DFT results

Within HSE, monoclinic Ba<sub>3</sub>ScAs<sub>3</sub> (space group #14) is found to have a calculated E<sub>g</sub>^dir of 1.97 eV and a calculated band-gap energy (incl. SOC) of 1.92 eV.